Calculated properties

- hydroxylated (-111) facet of m-HfO2 bearing 2.3 terminal and 2.3 bridging OH groups plus 2.3 adsorbed H2O per nm², surface Hf atom (bonded to 6 O, and to O of the adsorbate; 2.0 Å below the adsorbate-free surface's top heavy atom) beside adsorbed atomic O, coverage = 0.76/nm2: r²SCAN ΔSCF on r²SCAN+rVV10 geometries (remark: its lab check passed, but had no case like this; less sure for a transition metal in a compound) Hf 4f7/2 BE shift from the substrate signal 0.06 eV, initial-state Hf 4f7/2 chemical shift referenced to the substrate signal -0.12 eV, final-state contribution to the Hf 4f7/2 core-level shift relative to the substrate peak 0.18 eV